Calculated properties

1. plasma-free ALD of Rh metal on Rh(211) with the Rh(I) precursor CpRh(CO)2 and O<sub>2</sub>, doses: 10 Pa for 2 s then 100 Pa for 10 s, with 5 s purges: a mean-field microkinetic model on r2SCAN+rVV10//rev-vdW-DF2 (worse than guessing on published processes) (remark: this model missed its lab check; every site acts as a step edge in the model; the precursor already loosens a ligand as it lands; the model has no sink for the precursor's carbon, so any that stays limits growth; no sign that the precursor is stable; crowding rests on a rough rule; saturation is unsure, as dense layers rebuild the surface; the slab's lower magnetic state isn't used) high-temperature end of the ALD window for a scan from 50 to 400 °C 400 °C